Simulation summary

[r²SCAN] LuInSi2O7 (space group C2/m), random alloy: mixing enthalpy ΔH_mix = 3.7 meV/atom, ΔH_mix/[x(1 − x)] = 0.081 eV per shared site, density = 5.64 g/cm³, volume in excess of the Vegard's law prediction = 0.0 %
[r²SCAN+rVV10] BaAgP₀.₅Bi₀.₅ (space group P6₃/mmc), disordered solid solution: mixing enthalpy ΔH_mix = 28.6 meV/atom, ΔH_mix/[x(1 − x)] = 0.343 eV per shared site, density = 6.91 g/cm³, volume in excess of the Vegard's law prediction = 0.6 %
[r²SCAN] Nb₅Ge₁.₅Ga₁.₅ (space group I4/mcm), disordered solid solution: mixing enthalpy ΔH_mix = -7.1 meV/atom, ΔH_mix/[x(1 − x)] = -0.076 eV per shared site, density = 8.41 g/cm³, volume in excess of the Vegard's law prediction = 0.0 %
[r²SCAN] Ti₀.₅Fe₀.₅Pt₃ (space group Pm3̄m), disordered solid solution: mixing enthalpy ΔH_mix = -19.6 meV/atom, ΔH_mix/[x(1 − x)] = -0.314 eV per shared site, total spin moment per atom = 0.00 μB/atom, density = 17.81 g/cm³, volume in excess of the Vegard's law prediction = -0.1 %
[r²SCAN] Nb5Ge0.75Ga2.25 (space group I4/mcm), random alloy: mixing enthalpy ΔH_mix = -5.1 meV/atom, ΔH_mix/[x(1 − x)] = -0.072 eV per shared site, density = 8.36 g/cm³, volume in excess of the Vegard's law prediction = 0.0 %
[r²SCAN+rVV10] Cr₀.₇₅Bi₁.₂₅Te₃ (space group R3̄m), disordered solid solution: mixing enthalpy ΔH_mix = 17.3 meV/atom, ΔH_mix/[x(1 − x)] = 0.184 eV per shared site, total spin moment per atom = 0.45 μB/atom, density = 7.15 g/cm³, volume in excess of the Vegard's law prediction = 1.9 %
[r²SCAN] Mn0.75Hf0.25CoGe (space group Pnma), random alloy: mixing enthalpy ΔH_mix = 20.3 meV/atom, ΔH_mix/[x(1 − x)] = 0.325 eV per shared site, total spin moment per atom = 1.09 μB/atom, density = 8.78 g/cm³, volume in excess of the Vegard's law prediction = 1.5 %
[r²SCAN] Ni₀.₇₆₇Ta₀.₂₃₃B (space group Cmcm), disordered solid solution (remark: The cell didn't keep the structure that is given, since its atoms moved up to 1.1 Å from their sites, so its values are those of a distorted form): mixing enthalpy ΔH_mix = 117.2 meV/atom, ΔH_mix/[x(1 − x)] = 1.310 eV per shared site, density = 9.15 g/cm³, volume in excess of the Vegard's law prediction = 3.3 %
[r²SCAN] ZnGeP₀.₇₅As₁.₂₅ (space group I4̄2d), disordered solid solution: mixing enthalpy ΔH_mix = 5.4 meV/atom, ΔH_mix/[x(1 − x)] = 0.046 eV per shared site, density = 4.92 g/cm³, volume in excess of the Vegard's law prediction = -0.1 %
[r²SCAN] Ta₁.₅W₀.₅B (space group I4/mcm), disordered solid solution (remark: The cell didn't keep the structure that is given, since the atoms of one kind of site moved 0.22 Å together, so its values are those of a distorted form): mixing enthalpy ΔH_mix = -23.8 meV/atom, ΔH_mix/[x(1 − x)] = -0.191 eV per shared site, density = 15.68 g/cm³, volume in excess of the Vegard's law prediction = -0.2 %
[r²SCAN] As₀.₃₆₇Ga₀.₆₃₃P (space group F4̄3m), disordered solid solution (remark: The cell didn't keep the structure that is given, since its atoms moved up to 0.9 Å from their sites and it was strained by 7%, so its values are those of a distorted form): mixing enthalpy ΔH_mix = -0.7 meV/atom, ΔH_mix/[x(1 − x)] = -0.006 eV per shared site, density = 4.02 g/cm³, volume in excess of the Vegard's law prediction = -1.9 %
[r²SCAN] PdTe0.75Sb0.25 (space group P63/mmc), random alloy: mixing enthalpy ΔH_mix = -1.6 meV/atom, ΔH_mix/[x(1 − x)] = -0.017 eV per shared site, density = 8.98 g/cm³, volume in excess of the Vegard's law prediction = 0.2 %